First-principles data

Task: estimate the r²SCAN result for tetragonal BaMg2In2 (I4/mmm, tetragonal).
Answer: electric field gradient (EFG) V_zz at barium nuclei 5.52 ×10²¹ V/m², asymmetry parameter of the electric field gradient at Ba 0.00, Ba NQCC (absolute value) 31.5 MHz, highest Ba NQR frequency 15.7 MHz, electric field gradient (EFG) V_zz at magnesium nuclei -0.31 ×10²¹ V/m² and asymmetry parameter of the electric field gradient at Mg 0.00